Within MS-PBEl, calcium tin telluride (CaSnTe₂) (P4/mmm) is found to have a volume of 33 Å³ per atom. rubidium magnesium phosphide (RbMgP) (P4/nmm) was studied in PET-MAD-S 1.6 (machine-learned potential), where its formation energy equals -0.8 eV per atom. yttrium manganese silicide (YMnSi) (P4/nmm) (in the LaMnSi lattice) was studied in HSEsol, where its calculated band gap equals 0.0 eV. Sc3As2S (Immm) (-3% biaxial strain in the (100) plane) was studied in rSCAN (remark: doubtful: the average over energy may be far from the value at the Fermi level itself, and can even change the other way), where its density of states within about 0.2 eV of the Fermi level equals 0.284 states/eV per atom. Within LDA (VWN), intermetallic ZrCo₄Sn (F-43m) is found to have a calculated band gap of 0.0 eV. Within DFT-PBEsol, CdMgZnSSe2 (Cc) is found to have a mean electron effective mass of 0.14 electron masses. Within rVV10, ordered ZrS₁.₅Se₀.₅ (C2/m) is found to have a mean electron effective mass of 0.47 electron masses. Within hybrid DFT (HSE06), scandium zirconium oxide (ScZr₃O) (Pm-3m) is found to have a Poisson's ratio (Hill average) of 0.268, a longitudinal speed of sound in a polycrystal of 5.979 km/s, a transverse speed of sound in a polycrystal of 3.366 km/s and an elastic Debye temperature of 419.7 K. Within PBEsol+SOC, intermetallic NiCu (Pmma) is found to have a density of states within about 0.2 eV of the Fermi level of 1.254 states/eV per atom. ordered Cs₀.₂₅Rb₀.₇₅Sr₀.₅Ca₀.₅As (Fmm2) (under 1 GPa pressure) was studied in DFT-PBEsol, where its volume equals 35 Å³ per atom. Cu₂LuLaO₂Te₂ (P4mm) was studied in hybrid DFT (HSE06), where its volume equals 19 Å³ per atom. B1 CdS (under uniaxial strain of +3% in the [001] direction) was studied in DD-RSH-CAM, where its calculated smallest direct gap equals 2.651 eV. Experimentally, unstrained CdS (P63mc) has a band gap of 2.4 eV (295 K).